Task: estimate the r2SCAN result for monoclinic Co8CN3 [#12].
Answer: mean N–neighbor distance (6 nearest neighbors) 1.875 Å and mean C–neighbor distance (6 nearest neighbors) 1.883 Å